Calculated properties

According to PBEsol, intergranular silicon diffusion along the Σ3(112)[1-10] symmetrical tilt boundary in fcc rhodium (remark: the same calculation in r2SCAN missed its lab check) has an activation energy including any defect formation (along [1-10]) of 1.94 eV, an activation energy including any defect formation (along [11-1]) of 2.41 eV, an activation energy in the easiest direction minus the bulk's of -1.30 eV and an activation energy in the easiest direction minus the bulk's, plus the segregation energy of -1.72 eV.